formula  symmetry  case  functional  remark  result
In₂AgNa₃  #227  neutral Ag-site vacancy (V(Ag)), 24-atom supercell, elemental reference states  DFT (LDA)  doubtful: it includes the strain energy of another functional's geometry  defect formation energy 0.8 eV
Sc₂O₃  #12  O-site N (N(O)) (4-fold site), substituted fraction x = 1/18  DFT (r2SCAN)  -  lattice constant a 11.85 Å; lattice constant b 3.157 Å; lattice constant c 6.786 Å; mean distance from the doped site to its 4 nearest neighbours 2.178 Å; change in volume per atom 0.653 %
MoGeSi  Cmmm  (010) surface, 16.2 Å film  DFT (PBEsol)  -  density of states within about 0.2 eV of the Fermi level 0.334 states/eV per atom
MoNbN₂  #187  -  DFT (PBEsol)  -  lattice constant a 2.898 Å; lattice constant c 11.31 Å